In₃Al₄AsP₆ in #160 was studied in GAM, where its electron band mass equals 0.42 m_e.

Cs₂TlCl₅ in #107 (+1.5% uniaxial strain along [110], other dimensions held) was studied in HLE16, where its electron band mass equals 1.39 m_e.

Measurements on unstrained CuGaS2 (I-42d) find an electron mass of 0.13 m_e (phase-shift-difference). chalcopyrite copper gallium sulfide in #122 (-3% uniaxial strain along [110], other dimensions held) was studied in GLLB-SC, where its electron band mass equals 0.19 m_e.

Within PBEsol, Sb7O5F11 in C2 (at 7.5 GPa) (remark: doubtful) is found to have an electron band mass of 1.08 m_e.

C6H2I2N2O in P212121 was studied in LDA (remark: doubtful: the result may have an error that comes from the set-up or the analysis), where its electron band mass equals 6.63 m_e.

Ga4Al4Te3SeS4 in P3m1 (-4.5% uniaxial strain along [11-20]) was studied in LDA (remark: doubtful), where its electron band mass equals 0.43 m_e.

HfZrMo4O16 in C2 (at 5 GPa) was studied in GLLB-SC (remark: doubtful), where its electron band mass equals 2.36 m_e.

cysteine (C₃H₇NO₂S) in #19 was studied in HSE06+D3(BJ), where its electron band mass equals 1.99 m_e.

Within PBEsol, GdCuSTe in #166 (-0.5% uniaxial strain along [0001]) (remark: doubtful) is found to have an electron band mass of 7.67 m_e.

Within PBEsol, CdPb₄S₅ in #139 (+1% uniaxial strain along [100]) is found to have an electron band mass of 0.24 m_e.

Ca4SbS2Cl in I4/mmm was studied in r2SCAN (remark: doubtful), where its electron band mass equals 0.43 m_e.

Within BEEF-vdW, carbon diselenide (CSe₂) in #60 (remark: doubtful) is found to have an electron band mass of 1.68 m_e.

C₄H₆N₄O₃S₂ in #2 (-1% biaxial strain in the (100) plane) was studied in r²SCAN+D3(BJ) (remark: doubtful), where its electron band mass equals 3.20 m_e.

Within r2SCAN, SnZn₂SeS₂ in #12 is found to have an electron band mass of 0.81 m_e.

C₆H₁₈BGaO in #14 (at 2 GPa) was studied in TM, where its electron band mass equals 0.98 m_e.

ordered Hg₀.₃₇₅Mg₀.₆₂₅S₀.₈₇₅Se₀.₁₂₅ in #156 was studied in LDA, where its electron band mass equals 0.13 m_e.

C₃Se₂ in #64 (on the lattice of C3S2) was studied in r2SCAN (remark: doubtful), where its electron band mass equals 0.97 m_e.

NaCdI₃ in #148 (-1% biaxial strain in the (0001) plane) was studied in HSE06, where its electron band mass equals 0.28 m_e.

HgMg5Se4Te2 in P3m1 was studied in r2SCAN, where its electron band mass equals 0.17 m_e.

Within SCAN+rVV10, zircon-type yttrium orthovanadate (+1% biaxial strain in the (100) plane) is found to have an electron band mass of 1.16 m_e.

Within r2SCAN, BeMg₂Te₂Se in #8 is found to have an electron band mass of 0.25 m_e.

Within r2SCAN, MgNa2SnS4 in I-4 (on the lattice of MgNa2SnSe4) is found to have an electron band mass of 0.38 m_e.

Within r²SCAN+D3(BJ), AgBC₄PN₃ in #160 (-1.2% uniaxial strain along [11-20]) (remark: doubtful) is found to have an electron band mass of 3.35 m_e.

ordered Mg₀.₈Zn₀.₂S₀.₈Se₀.₂ in #1 was studied in N12, where its electron band mass equals 0.25 m_e.